DFT results

ordered HfTe0.5Se0.5S4 (P-1, No. 2) was studied in HSE06+D3(BJ), where its energy of formation equals -0.86 eV/atom.
Within GW (G0W0@HSE06), Bi3SbSeTe5 (Cm, No. 8) is found to have a calculated band gap of 0.58 eV.